| Crystal | Space group | Case | Functional | Remark | Result | lab value |
|---|---|---|---|---|---|---|
| TiPtSiGe(100) | Pmn21, orthorhombic | t_film = 7.2 Å | PBEsol | doubtful: it includes the strain energy of another functional's geometry | E_surf 1.74 J m⁻² | - |
| Sn3S5Se | R3, rhombohedral | - | PET-OMat-S+D3(BJ) (machine-learned potential) | - | formation enthalpy -0.52 eV per atom | - |
| Pb5S4Te | I4/m, tetragonal | - | HSE06@PBE | - | calculated widest DOS gap near the Fermi level EF 0.579 eV; calculated energy of the lowest unoccupied state relative to the highest occupied state 0.579 eV | - |
| L12 Pt3Mn | Pm-3m, cubic | - | RPBE | - | total magnetic moment per atom 1.08 μ_B/atom | saturation moment per atom = 1.03 μB (Cu3Au type, 77 K) |